Q: What does one-shot HSE06 on r2SCAN+rVV10 orbitals and geometries give for an unsupported (011) nanosheet comprising 8 cationic layers of m-Hf0.5Zr0.5O2 (P21/c) (alternating Hf and Zr planes, 1 NH3 adsorbed per 38 Å² cell on each surface) (remark: not checked against measurements; sensitive to the arrangement of H)?
A: The ionisation energy change ΔIE from the bare film (bulk band-edge reference, two-face average) is -0.17 eV.

Q: What does r2SCAN+rVV10 give for a freestanding (011)-oriented HfO2 thin film 8 cation layers thick, cut from the ferroelectric orthorhombic Pca2_1 phase (polar axis along c, each face with 3 extra O in peroxide form per 37 Å² surface cell) (remark: not checked against measurements; the bare film is only metastable)?
A: The ionisation energy change ΔIE from the bare film (bulk band-edge reference, two-face average) is 2.12 eV.

Task: estimate the r2SCAN+rVV10 result for a freestanding (011)-oriented ZrO2 thin film 8 cation layers thick, cut from the ferroelectric orthorhombic Pca2_1 phase (polar axis along c, 1 O replaced by NH on each surface per 38 Å² cell) (remark: not checked against measurements; the bare film is only metastable; it may have no barrier to the lower form; sensitive to the arrangement of H; only metastable).
Answer: ionisation energy change ΔIE from the bare film (bulk band-edge reference, two-face average) -0.07 eV